Compound & Case & Functional & Remark & E$_{TS}$ − E(DB⁰) − E(HF, gas) [eV] \\
\hline
threefold-coordinated Si atom bonded to two Si and one O, close to the HfO$_2$/Si(001) interface & 0.6 Å into the Si from interface 2, the lower (001) face of Si against HfO2, total charge 0, reaction: among the atoms of Si• + HF, a step that breaks Hf-F and O-Hf and forms Si-F & DFT-HSE06 & one path at one site in one model; a more direct path may be much lower; not checked against measurements & 0.07 \\